Calculated properties

At the HSE level, C_Si in B20 RuSi shows a distance from the C atom to its nearest neighbour, Ru (charge 0) of 2.10 Å and a displacement of the C atom from the lattice site (charge 0) of 0.26 Å.